- BaCo2Ge2 (I4/mmm): PBEsol+U atomic volume 18.9 Å³ per atom
- B₅N₂As₃ (Imm2): PBEsol formation energy -0.06 eV per atom
- HfPd₅Zn (P4/mmm), same cell size and shape as NbPd₅Zn: PBEsol computed band-gap energy 0.00 eV
- CdI2-type hafnium disulfide, [1-100] axis strained uniaxially by +1%: DSH computed band-gap energy 1.91 eV [lab value: unstrained HfS2 (P-3m1): band gap = 2.0 eV (indirect)]
- Mg2Rh3In (Cmmm): LDA (remark: without LO-TO splitting) highest phonon wavenumber at q = 0 (without LO–TO splitting) 325 cm⁻¹
- Ca2HfZrSbP3 (Pm), +0.5% biaxial strain in the (001) plane: vdW-DF3-opt2 computed band-gap energy 0.00 eV
- Cs2Na2Mg4As3P (I4mm): HSE12s computed E_g (direct) 1.511 eV
- Hf₃Si₂ (P4/mbm), (001) biaxial strain, ε_∥ = +1%, ε_⊥ = 0: PBEsol N(E) within ~0.2 eV of E_F 0.711 states/eV per atom, strain energy per atom 3.972 meV/atom, avg. in-plane stress (+ = tension) 3.534 GPa